[r2SCAN] Pd3As2P4(100) [No. 61] (remark: on (100), nearest to As): barrier to splitting adsorbed H2S in r2SCAN = 0.13 eV, transition-state energy for splitting H2S in r2SCAN = -0.23 eV